{"formula": "H|Ge4|CN at −1.5% strain with 19×10¹² electrons per cm²", "xc": "Quantum ESPRESSO (PBE, charged gate)", "bandgap Stark shift [meV]": -58, "t_CET [nm]": 1.63}